At the DFT-r2SCAN level, an O atom (bonded to 2 In and 1 Ga; 2.65 Å from the defect) at an O vacancy (charge +2; the missing O was bonded to 2 In and 1 Ga; nearest metals In at 2.4 Å, In at 2.5 Å, Ga at 2.9 Å, Ga at 3.0 Å and Zn at 3.1 Å) in a-InGaZnO4 (low density, 5.53 g/cc) (remark: such values missed their lab check; a learned potential made the glass) shows a NQCC C_Q for ¹⁷O of 4.91 MHz and an asymmetry η_Q of the quadrupole coupling tensor of 0.27.
According to HSE06 on r2SCAN geometries, a Zn atom (bonded to 5 O at 1.95 to 2.21 Å) in amorphous oxide with a metal composition of In:Ga:Zn = 1:3:2 (non-defective cell, melt-quench realization 2) (remark: such values missed their lab check; a learned potential made the glass) has a ⁶⁷Zn quadrupole coupling C_Q (eQV_zz/h) of -30.7 MHz.
At the RPBE on r2SCAN+rVV10 geometries level, a shorted capacitor of tetragonal (P4mm) PbTiO3 (001) between Pt(001) electrodes (21 cation planes thick, ending in PbO, fcc Pt strained to fit the film, abrupt single-domain model) (remark: not checked against measurements) shows an out-of-plane electric field E_film (negative if opposed to the polarization P) of -0.8 MV/cm.
At the LAK + defect scattering theory level, titanium substituting for aluminum in niobium trialuminide in I4/mmm (Al on 2b sites, Al3Ti prototype (D0_22)) (remark: not checked against measurements; only the initial slope, as a whole at.% may add far less) shows a direction-averaged residual resistivity per atomic percent in the dilute limit of 50.8 μΩ cm per at.%.
According to optB88-vdW//rev-vdW-DF2, CH2OH on the mixed silicon/titanium-terminated Ti5Si3 (0001) surface (remark: the same calculation in rev-vdW-DF2 missed its lab check; the program warned about an electronic state) has a formation energy E_f with respect to gaseous CH4, H2O and H2 of -0.30 eV.
According to DFT-HSE06, interstitial P in monoclinic HfO2 in P21/c (remark: a lower state may be missing; the host's gap may be too narrow; this method missed its lab check) has a (+1/+3) defect level above the top of the valence band of 3.60 eV, a (+1/+3) defect level below the bottom of the conduction band of 2.08 eV, a (-1/+1) defect level above the top of the valence band of 4.17 eV, a (-1/+1) defect level below the bottom of the conduction band of 1.51 eV, a (-3/-1) defect level above the top of the valence band of 4.48 eV and a (-3/-1) defect level below the bottom of the conduction band of 1.21 eV.
According to r2SCAN + T-matrix and Boltzmann transport, a lithium substitutional in diamond-cubic germanium (charge state -3, Li relaxed off-center, resembling an interstitial–vacancy pair, free-carrier scattering neglected) (remark: this method missed its lab check on dopants that give free carriers; rough, as it's largely extrapolated to long waves; rough, as its electronic state depends on the k-points; rough, as an atom is too loosely held to be harmonic; sensitive to a small gap between the defect's levels) has a phononic thermal conductivity at 300 K with 1 × 10²¹ defects per cubic centimetre of 6.77 W/mK.
At the HISS level, a-Ga2O3 containing one V_O (sample #1, 180 atoms) (remark: a learned potential made the glass; not checked against measurements; the highest saddle's energy is only estimated) shows a percolation barrier for migration, referenced to the deepest site, charge +2 of 2.16 eV.
At the RPBE level, Cu self-diffusion along the coincidence interface of Cu(111) with O-terminated α-quartz SiO2(0001) (coincidence-site match of 4:1 surface cells, θ = 0°, SiO2 strain 2.8%, 2.8%) (remark: the same calculation in r2SCAN missed its lab check; an idealized interface) shows an E_m(V_Cu) along [-101] of 0.60 eV and an E_m(V_Cu) along [1-21] of 0.60 eV.
According to LAK on r2SCAN geometries, a Ga atom (neighbours O at 1.85, 1.86, 1.86 and 1.90 Å; nearest metal In at 2.82 Å; 2.33 Å from the defect) at interstitial H (charge 0; as H on metal; nearest metals In at 2.3 Å, Ga at 2.3 Å, In at 2.4 Å, Ga at 2.4 Å and Ga at 2.9 Å) in amorphous In-Ga-Zn oxide (In:Ga:Zn = 2:2:1) (remark: a learned potential made the glass; the isotropic part lacks core polarization; this form is never the stable one in HSE06) has an isotropic ⁶⁹Ga hyperfine interaction A_iso of -66.7 MHz, a ⁶⁹Ga hyperfine tensor eigenvalue closest to zero of -64.6 MHz, a ⁶⁹Ga hyperfine principal value (intermediate in magnitude) of -67.1 MHz and a principal ⁶⁹Ga hyperfine coupling constant of largest magnitude of -68.4 MHz.
According to ωB97X-D3(BJ), the reactant complex of the gas-phase reaction Si(CH3)2(N(CH3)2)2 + SiH3NHSiH3 → Si(CH3)2(N(CH3)2)(N(SiH3)2) + HN(CH3)2 (singlet; second reactant: a molecular model of an imide bridge; surface modeled: silicon nitride) has an entropy relative to the separated reactants at 298 K and 1 bar of -173.1 J/(mol K) and a net charge of the first reactant fragment from Hirshfeld population analysis of 0.11 e.
According to LAK with a full core hole on r2SCAN geometries, an O atom (neighbours Zn at 1.86 Å (which has 3 O), Ga at 1.89 Å (4 O), Zn at 1.95 Å (3 O), Zn at 2.17 Å (3 O); 2.7 Å from the defect) at an O vacancy (charge 0; the missing O was bonded to 1 Ga and 2 Zn; nearest metals Zn at 1.6 Å, Ga at 1.6 Å, Zn at 2.2 Å, Zn at 2.6 Å and Ga at 3.3 Å) in amorphous oxide with a metal composition of In:Ga:Zn = 1:3:6 (remark: such values missed their lab check; a learned potential made the glass) has an O K-edge absorption onset shift relative to the same atom without the defect of -0.29 eV and an O K-edge XAS spectral centroid relative to that of the same atom in the absence of the defect of 0.03 eV.
At the rev-vdW-DF2//r2SCAN+rVV10 level, the reaction O-H* + SnCl4 → O-SnCl3* + HCl on methylated amorphous SiO2 with 2.8 × 10¹⁴ Si-CH3/cm² and 1.4 × 10¹⁴ OH/cm² (SiOCH model) (1.45 nm² of surface per supercell) (remark: r2SCAN+rVV10 missed its lab check on barriers; one patch of a glass that a learned potential made; the slab may have a lower form) shows an activation barrier from the adsorbed state of 0.72 eV and a ΔE_TS (vs. separated reactants) of 0.28 eV.
At the DFT-r2SCAN level, Ag_Al at the Σ5 (310)[001] STGB of CsCl-type NiAl (one impurity atom per 0.78 nm²) (remark: not checked against measurements; the host has moments that may be an artifact) shows a Rice-Wang ΔW_sep per solute, no solute migration to a better surface site after cleavage (< 0 embrittling) of 0.15 eV, a work of separation with solute minus that without, per area (solute not moved to another surface site after cleavage) of 0.03 J m-2 and a surface segregation energy from a substitutional site in bulk NiAl, solute left at its as-cleaved site (negative if bound) of -0.56 eV.
At the optB88-vdW//rev-vdW-DF2 level, dissociation of adsorbed H2O2 into 2 adsorbed OH on W(110) (remark: the same calculation in rev-vdW-DF2 missed its lab check; no saddle, as the path falls straight to the products; a reactant or product has no intact minimum) shows an energy of the highest point on the proposed path relative to the gas-phase reactant of -2.53 eV.
According to HSE06 ΔSCF on r2SCAN geometries, a Ga atom (neighbours O at 1.82, 1.85, 1.85 and 1.86 Å; nearest metal Ga at 2.90 Å; 2.41 Å from the defect) at interstitial H (charge +1; as a hydroxyl; nearest metals Ga at 2.4 Å, Zn at 2.5 Å, Ga at 3.1 Å, In at 3.2 Å and Zn at 3.7 Å) in amorphous oxide with a metal composition of In:Ga:Zn = 3:2:1 (remark: not checked against measurements; a learned potential made the glass; without the cell's charged background, about 0.2 eV higher per unit of positive charge) has a Ga 2p core-level binding energy shift relative to the Ga average in the defect-free film of 0.38 eV.
According to scalar-relativistic r2SCAN, the beryllium–chromium neutral-atom pair in isolation (lowest-energy state found, separate α and β spatial orbitals) has a S² expectation value at an internuclear distance of 0.07 Å of 2.00, a S² expectation value at an internuclear distance of 0.1 Å of 2.00, a S² expectation value at an internuclear distance of 0.125 Å of 1.00, a S² expectation value at an internuclear distance of 0.15 Å of 1.00, a S² expectation value at an internuclear distance of 0.2 Å of 1.00 and a S² expectation value at an internuclear distance of 0.25 Å of 1.00.
At the DFT-r2SCAN level, Co at the Σ9 (221)[1-10] symmetric tilt grain boundary in fcc Cu (solute coverage of 1.3 nm⁻²) (remark: this method missed its lab check; the solute's site lies off the boundary plane) shows a lowest segregation energy E_seg,min with respect to the most stable solute site in bulk Cu (negative if bound) of 0.00 eV.
At the HSE06 on r2SCAN+rVV10 geometries level, wurtzite GaN with Mg on 4.17% of the cation sites and Nb on 2.08% of the cation sites (stress-free, one quasi-random Ga45Mg2NbN48 cell, lowest unconstrained path found for polarization reversal in 48 formula units) shows a theoretical electronic band gap (at the transition state) of 3.06 eV.
According to r2SCAN + a Boltzmann size-effect model, gamma-TiCu ((111) surface orientation, [1-10] transport direction, no grain boundaries, purely diffuse surface scattering) (remark: not checked against measurements; its bulk resistivity comes from a calculation that missed its lab check) has an electrical resistivity at T = 295 K for a square cross-section interconnect line with 5 nm width of 30.6 uOhm cm, an electrical resistivity at T = 295 K for a square cross-section interconnect line with 10 nm width of 23.4 uOhm cm and an electrical resistivity at T = 295 K for a square cross-section interconnect line with 20 nm width of 19.7 uOhm cm.
According to r2SCAN+rVV10, O-deficient, Ga-doped monoclinic ZrO2 (P21/c), 12.5% of cation sites holding Ga and 3.12% of O sites empty for charge neutrality (film constrained in plane to the (001) net of the polar phase, biaxially strained by +2%, own lowest-energy orientation, alloy modeled by one Zr28Ga4O62 SQS) has a ⟨Z*⟩ of Ga of 3.57 e, a ⟨Z*⟩ of Zr of 5.23 e and a ⟨Z*⟩ of O of -2.59 e.
At the ωB97X-D3(BJ) level, the gas-phase reaction Hf(CH3O)3Cp + B(OH)(OSiH3)2 → Hf(OB(OSiH3)2)(CH3O)3 + CpH (second reactant: a molecular model of boron's hydroxyl; surface modeled: silica) (remark: another of the model's groups binds in the highest saddle, which may lie too low) shows an activation entropy at 298 K and 1 bar relative to the separated reactants on the singlet surface of -209.5 J/(mol K) and a zero-point energy correction to the activation enthalpy from separated reactants (singlet pathway) of -12.5 kJ mol⁻¹.
According to r2SCAN+rVV10//rev-vdW-DF2, the reaction of MoI* with H* forming Mo* and HI* on Mo(321) (remark: the same calculation in rev-vdW-DF2 missed its lab check; no saddle, and the path may rise further; the top lies below the separated reactants or products) has a peak energy of the proposed reaction pathway with respect to the separately adsorbed reactants of 2.22 eV.
At the HSE06 on r2SCAN geometries level, fluorine replacing selenium at the intrinsic stacking fault on the (111) plane in zinc monoselenide in F-43m (q = +1) (remark: not checked against measurements) shows a dopant segregation energy at the site closest to the fault plane, taken from the side of the polar fault with the lower dopant energy, negative values meaning segregation is favored of -0.011 eV and a dopant segregation energy at the most favorable site near the fault, taken from the side of the polar fault with the lower dopant energy, negative values meaning segregation is favored of -0.025 eV.
At the B3LYP-D4/C-PCM level, the first transition state for Si-O bond cleavage by H3PO4 with H3O⁺ in the SiO2 cluster model Si(OH)2F-OSi(OH)3 in water (3 further explicit waters, etchant at 1 mol/L, its parts already together, associative path; at this point: Si-O forms) shows a Si–O(leaving group) distance of 1.615 Å, an imaginary frequency (absolute value) of 164 cm-1, a length of the forming Si–O bond of 2.266 Å and an angle between the incoming and leaving groups at the reaction center of 83 deg.
According to PBEsol (partly with r2SCAN force constants) + T-matrix and Boltzmann transport, phosphorus substituting for magnesium in rock-salt magnesium monoxide (charge state +3, free-carrier scattering neglected, defect concentration 1 × 10²⁰ cm⁻³) (remark: the same calculation in r2SCAN missed its lab check on dopants that give free carriers) has a κ_lat at 300 K with the defects modeled as pure mass disorder of 53.3 W/mK.
According to rev-vdW-DF2, the reaction Ru(C6H6)(chd)* → Ru(C6H6)* + chd* on Ru/Si-terminated CsCl-type RuSi(110) (chd: 1,3-cyclohexadiene) (remark: this method puts whole depositions too far uphill) has a reaction energy at infinite separation of the adsorbed species of -2.08 eV.
At the DFT-r2SCAN level, La2Zn5Pb in Cmcm (geometry optimized at the r²SCAN level, axis convention a < c < b) shows a ballistic conductance per unit area across the (001) plane of 0.247 ×10¹⁵ S/m², a ballistic conductance per unit area across the (100) plane of 0.378 ×10¹⁵ S/m², a ballistic conductance per unit area across the (010) plane of 0.186 ×10¹⁵ S/m², a ballistic conductance per unit area across the (110) plane of 0.369 ×10¹⁵ S/m², a ballistic conductance per unit area across the (101) plane of 0.358 ×10¹⁵ S/m² and a ballistic conductance per unit area across the (011) plane of 0.236 ×10¹⁵ S/m².
At the scalar-relativistic ωB97M-V level, the barium–mercury neutral-atom pair in isolation (state: lowest found, energy reference: free atoms) (remark: not checked against measurements) shows an energy relative to the separated atoms at R = 0.9 Å of 584.6 eV, an energy relative to the separated atoms at R = 1 Å of 369.1 eV, an energy relative to the separated atoms at R = 1.1 Å of 236.2 eV, an energy relative to the separated atoms at R = 1.2 Å of 154.0 eV, an energy relative to the separated atoms at R = 1.3 Å of 102.5 eV and an energy relative to the separated atoms at R = 1.4 Å of 69.32 eV.
According to r2SCAN+rVV10, the reaction H2(g) + Cl* → H* + HCl(g) (exchange with a surface group; the two bonds swap partners) at a surface C atom on otherwise H-covered 4H-SiC(000-1) (H* on an C next to the site, 0.98 nm² cell) has a ZPE(TS) − ZPE(adsorbed state) of -0.02 eV, a ZPE correction to the transition state energy, referenced to the separated reactants of 0.04 eV, a zero-point vibrational energy (ZPVE) correction to the adsorption energy of the reactant before it reacts of 0.05 eV and a ΔE_ZPE of the overall reaction, from separated reactants to separated products of 0.16 eV.
According to rev-vdW-DF2//r2SCAN+rVV10, pyrrole adsorbed on amorphous Al2O3 with 7.2 OH per 100 Å² of surface (1.11 nm² of surface per supercell) (remark: not checked against measurements; includes a surface proton's move; one patch of a glass that a learned potential made; the slab has a lower form) has a molecular adsorption energy (negative if bound) of -0.90 eV.
At the PBEsol on HSE06 geometries level, Ga on Hf's site in HfZrO4 in Pc (polar orthorhombic phase, Hf and Zr in alternate (001) planes, charge -2, spin 1/2, about C1 symmetry, nucleus: O with 1 Ga at 1.96 Å, 1 Hf at 2.07 Å and 1 Zr at 2.09 Å, 1.96 Å from the atom with the most spin) (remark: this charge is never the stable one; the sign means little, as η is near 1) shows a C_Q(¹⁷O) of -2.55 MHz.